DFT results

| formula | space group | case | functional | remark | Eb(solute–vacancy), with Eb > 0 for attraction [eV] |
|---|---|---|---|---|---|
| NbSi2 | P6222 | V migration by the vacancy mechanism, on Nb's site, paired with a vacancy of Nb | PBEsol on r2SCAN geometries | not checked against measurements | 0.10 |
| vanadium aluminum carbide | P63/mmc, No. 194 | vacancy-mediated migration of silver, occupying the Al lattice site, associated with a missing Al atom | r²SCAN | not checked against measurements | -0.09 |